Simulation summary

When an ultrathin sheet of Hf2ZrTiSe8 in P2, no. 3 (layer number N = 1) is calculated with r2SCAN+D3(BJ), the energy of cleavage is 0.35 J/m². When an ultrathin sheet of PdSnS4 in P2/m, no. 10 (layer number N = 1) is calculated with HSE06+D3, the energy of cleavage is 0.26 J/m². We ran rev-vdW-DF2 on a sheet of CuBr2 in C2/m (1 layer) and found that its energy of cleavage is 0.27 J/m². We ran rVV10 on an ultrathin sheet of Cu2CrS4 in P-42m, no. 111 (layer number N = 1) and found that its energy of cleavage is 0.37 J/m².